r2SCAN run on SrCaAlTaO₆ (space group #216) finished: me* = 0.82 m0
HSE06 run on HgZn₃S₂Te₂ (space group #156) (remark: doubtful: the gap is so narrow that the bands may be inverted) finished: me* = 0.10 m0
LDA run on InGa₃Se₄Te₂ (space group #8) finished: me* = 0.09 m0
PBEsol run on Mg₂V₂O₇ (space group #12) (remark: doubtful) finished: me* = 2.25 m0
r2SCAN run on Na₂LiP (space group #194) finished: me* = 0.20 m0
PBEsol run on In₂Al₅As₄P₃ (space group #160) finished: me* = 0.34 m0
r2SCAN run on ordered CdAs₁.₅P₀.₅ (space group #5) finished: me* = 0.25 m0
PBEsol run on K₆OTe₂ (space group #225) finished: me* = 0.27 m0
r2SCAN run on Na₂ZnSiTe₄ (space group #82) finished: me* = 1.31 m0
GLLB-SC run on Cd2HgZnTe4 (space group P-4m2) finished: me* = 0.06 m0
r2SCAN run on AgBiOSe (space group #129) finished: me* = 0.19 m0
vdW-DF-C09 run on Sr2V2O7 (space group C2/m) (remark: doubtful) finished: me* = 2.62 m0
PBEsol run on NaYRuH₆ (space group #216) finished: me* = 0.62 m0
LDA run on RaBi2O6 (space group P-31m) finished: me* = 0.37 m0
r2SCAN+D3(BJ) run on Cu₃PO₄ (space group #164) finished: me* = 0.82 m0
LDA run on ZrSn₂S₂Se₄ (space group #156) finished: me* = 0.47 m0